DFT results

BiAsTe [Pnma] / vdW-DF2 / bulk modulus: 16 GPa
TaMo6 [Fmmm] / EAM (force field) / bulk modulus: 254 GPa
Cu2CaGeTe4 [Aem2] / MACE-MPA-0 (machine-learned potential) / bulk modulus: 29 GPa
Y3Cu3SeS5 [P31m] / PET-OMat-S (machine-learned potential) / bulk modulus: 73 GPa
Al5PAs2Sb2 [I-4m2], same cell size and shape as Ga5PAs2Sb2 / PET-OMAD-S+D3(BJ) (machine-learned potential) / bulk modulus: 72 GPa
MoCo3Si5 [I-4m2] / r²SCAN / bulk modulus: 202 GPa
Zr5IrGa2 [I4/mmm] / MACE-MPA-0 (machine-learned potential) / bulk modulus: 127 GPa
Ge3Si2C [P3m1] / SevenNet-0 (machine-learned potential) (remark: doubtful: it relaxed to a cell whose proportions differ from the given one's by over 8%) / bulk modulus: 89 GPa
Cd4HgZnSe6 [P3m1] / PET-OMAD-S (machine-learned potential) / bulk modulus: 52 GPa
CaRuFeP2 [I-4m2] / GGA-PBEsol / bulk modulus: 119 GPa
Fe4ZnGaN2 [P-6m2] / PET-OMat-S (machine-learned potential) (remark: doubtful: it relaxed to a cell whose proportions differ from the given one's by over 8%) / bulk modulus: 124 GPa
ZrScP4 [P6/mmm] / HSE / bulk modulus: 114 GPa